First-principles data

According to r²SCAN, TaNb$_6$Ga (Pm$\bar{3}$, #200) has a Ta 5d PDOS at E$_F$ (states/eV/Ta atom) of 0.66, a Nb 4d PDOS at E$_F$ (states/eV/Nb atom) of 0.76, a Ga 4s PDOS at E$_F$ (states/eV/Ga atom) of 0.014 and a Ga 4p PDOS at E$_F$ (states/eV/Ga atom) of 0.13.

At the r²SCAN level, NbNi$_4$Au (F$\bar{4}$3m, #216) shows a Nb 4d PDOS at E$_F$ (states/eV/Nb atom) of 0.41, a Ni 3d PDOS at E$_F$ (states/eV/Ni atom) of 0.68 and an Au 5d PDOS at E$_F$ (states/eV/Au atom) of 0.052.

At the r2SCAN+rVV10 level, La5AsSe4 (I4/mmm) shows a La 5d PDOS at E$_F$ (states/eV/La atom) of 0.76, a La 4f PDOS at E$_F$ (states/eV/La atom) of 0.18, an As 4s PDOS at E$_F$ (states/eV/As atom) of 0.002, an As 4p PDOS at E$_F$ (states/eV/As atom) of 0.076 and a Se 4p PDOS at E$_F$ (states/eV/Se atom) of 0.064.

According to r²SCAN, Ni$_4$Rh (I4/m, #87) has a Ni 3d PDOS at E$_F$ (states/eV/Ni atom) of 1.15 and a Rh 4d PDOS at E$_F$ (states/eV/Rh atom) of 0.65.